Computed values

| crystal | space group | case | functional | remark | result |
|---|---|---|---|---|---|
| vitreous Zr2Al2O7 | - | reaction Al-O + H2 → Al-H + H-O of one molecule with one Al-O bond, local environment of one typical 1.83 Å bond: 5 O around the attacked Al, 2 Al and 1 Zr around the leaving O, whose remaining bonds make 105° and 152° with that bond | PBE0-D3(BJ) on r2SCAN+rVV10 geometries | barely checked against measurements; a learned potential made the glass; other bonds change too; probably about 0.2 eV too low, to judge by coupled cluster on molecules; the search is unsure in glasses with a metal | reaction barrier measured from the free molecule and the empty glass 2.04 eV; ETS − E(lowest state of the molecule beside the bond) 1.52 eV |
| amorphous SiO2 with 4.1 Si-CH3 per nm² | - | etch step (*O)2Si(CH3)2 + HF(g) + H2O(g) → (*O)2SiF(CH3) + CH4(g) + H2O(g) (HF replacing CH3, with H2O as the proton's relay), at the Si that starts bonded to O at 1.64, O at 1.65, C at 1.84 and C at 1.85 Å, whose 1.85 Å bond breaks, 1.45 nm² cell | HSE06-D3(BJ)//r2SCAN+rVV10 with a CCSD(T) cluster correction | not checked against measurements; one patch of a glass that a learned potential made; one site of one small amorphous model | pre-reaction coadsorption energy of the two molecules (negative values indicate binding) -0.99 eV |
| amorphous Ga-Zn mixed oxide with a molar Ga-to-Zn ratio of 1:1 | - | 10 O atoms (those within 4 Å of the defect) at interstitial H (charge -1; as H on metal; nearest metals Zn at 1.7 Å, Ga at 1.8 Å, Zn at 2.6 Å, Ga at 2.7 Å and Zn at 2.7 Å) | r²SCAN | not checked against measurements; a learned potential made the glass; usually not the lowest form at this charge; without the cell's charged background, about 0.2 eV higher per unit of positive charge | average initial-state O 1s BE shift vs. the same atoms in the defect-free cell -0.29 eV |
| c-BN | - | Cu substitutional on B, charge -1, spin 1/2, about Cs symmetry, nucleus: B with 4 N at 1.49 to 1.58 Å, 2.6 Å from the atom with the most spin | HSE06 | in a test radical the isotropic part was over 25% off the all-electron value | isotropic hyperfine parameter a for ¹¹B 1.58 MHz; A_dip(¹¹B) (A∥ = A_iso + 2A_dip) 1.35 MHz |
| pristine copper (111) substrate | - | C atom (bonded to 3 H and N; one of 4 alike) of intact adsorbed W(NtBu)2(NMe2)2, adsorbed at an areal density of 0.67/nm² | PBEsol ΔSCF on r2SCAN+rVV10 geometries | its lab check passed, but had no case like this | C 1s core-level binding energy (CLBE, Fermi-level reference, aligned to one measured peak) 285.39 eV |
| Si2CN4 | Aea2 | K on Si's site | G₀W₀@r2SCAN + r2SCAN relaxation energies | an unsure finite-size correction; the host's gap may be too narrow; not converged with the cell's size; not checked against measurements | ε(-3/-2) − Ev 3.09 eV |
| amorphous Ga-Zn mixed oxide with a molar Ga-to-Zn ratio of 1:5 | - | O atom (neighbours Ga at 1.89 Å (which has 4 O), Zn at 1.91 Å (4 O), Zn at 1.98 Å (4 O), Zn at 2.08 Å (4 O)), defect-free, melt-quenched sample 2, broadened by 1 eV, energy scale aligned to the experimental peak of ZnO | LAK with a full core hole on r2SCAN geometries | such values missed their lab check; a learned potential made the glass | O K-edge absorption threshold (taken at a cross-section of 0.25 Mb) 532.59 eV; O K-edge XAS centroid (528–548 eV) 538.98 eV; energy of the 1st of 3 peaks in the oxygen K-edge X-ray absorption spectrum 535.9 eV; O K-edge NEXAFS peak energy (2nd peak out of 3) 537.5 eV; E_peak (O K-edge absorption, peak 3 of 3) 546.1 eV |
| AuAl2 | Fm-3m, No. 225 | isolated [110] wire in vacuum, 0.47 nm in diameter,, 4 atoms per unit cell, composition Al3Au | PBEsol on rescaled r2SCAN geometries | not checked against measurements; partly reconstructed from the ideal cut | energy per atom relative to the bulk crystal at 0 K (excess atoms referenced to Al metal) 1.326 eV atom⁻¹; 0 K surface excess energy per nominal area with a metallic Al reservoir for off-stoichiometric atoms 1.37 J/m2 |
| all-amorphous HfO2-on-InGa3Zn2O8 stack | - | O atom (bonded to 1 Ga at 1.79 Å and 2 Zn at 1.93 to 1.94 Å; 2.5 Å from the defect's centre; 0.5 Å into the amorphous InGa3Zn2O8 from the interface) at an O vacancy with added 2 F (charge 0; 2.4 Å into the amorphous InGa3Zn2O8 from the interface) in a stack | PBEsol ΔSCF on HSE06 geometries | atoms' shifts narrowly missed their lab check; one small model of the interface | O 1s chemical shift relative to the same atom in the absence of the defect 0.38 eV; O 1s chemical shift due to initial-state effects, relative to the same atom in the defect-free system 0.26 eV; final-state component of the O 1s CLS vs. the same atom in the defect-free cell 0.12 eV |
| bare TiO2-terminated tetragonal SrTiO3(001) after adsorption of 7.4 HCl per nm² | - | removal of one surface atom as TiCl4(g), 1.21 nm² surface cell | RPBE//r2SCAN+rVV10 | not checked against measurements; a rebuilt layer, which a real surface needn't reach; an upper bound | ΔE_rem (minimum over sites found, any ligands supplied by the surface) 1.95 eV |
| Si(111):F with one F per top Si | - | etch step (*Si)3Si• + PF5(g) → (*Si)3SiF + PF4(g) (the dangling bond taking F from PF5), 1.15 nm² surface cell | transition-state theory on HSE06-D3(BJ)//r2SCAN+rVV10 with a CCSD(T) cluster correction | this method missed its lab check on barriers; a structure isn't fully relaxed; semilocal DFT tends to lower or remove radicals' barriers | log10 of the rate per empty site in s⁻¹ for gas-phase reactant at 1 Torr crossing the barrier at 25 °C -17.3; log10 of the rate per empty site in s⁻¹ for gas-phase reactant at 1 Torr crossing the barrier at 250 °C -9.3; log10 of the rate per empty site in s⁻¹ for gas-phase reactant at 1 Torr crossing the barrier at 600 °C -4.7 |
| fluorinated m-HfO2(-111) at a coverage of 18.3 F atoms nm⁻² | - | C atom (bonded to 2 O and C) of intact adsorbed CF3COOH, adsorbed at an areal density of 0.76/nm² | r2SCAN on r2SCAN+rVV10 geometries | the surface is metastable, as it has a lower form; a bond of the surface opens; less sure, as electrons probably drifted into a level that the hole pulls down | QTAIM charge of C in the presence of the core hole, including the hole's charge 0.63 e; ΔN_Bader of the adsorbate (core-hole state minus ground state, overestimates charge transfer) 0.16 |